Simulation summary

IrCoNi2Si4 (Pm); PET-OMat-S (machine-learned potential); energy of formation -0.54 eV/atom
ZnC2Se2 (Pc); PBEsol+D3(BJ) (remark: doubtful: it includes the strain energy of another functional's geometry); energy of formation 0.84 eV/atom